DFT results

SiH(NMe2)3 adsorbed on hydroxylated bixbyite Y2O3(111), with 3.1 bridging OH per nm² (molecularly adsorbed at 0.52 per nm²) was studied in r2SCAN+rVV10, where its shortest bond from adsorbate N to surface Y equals 2.73 Å, its shortest bond from adsorbate H to surface Y equals 2.40 Å, its shortest bond from adsorbate Si to surface O equals 1.67 Å, its largest change in Si-H bond length on adsorption equals 0.193 Å, its largest change in Si-N bond length on adsorption equals 0.113 Å and its largest change in C-H bond length on adsorption equals 0.017 Å.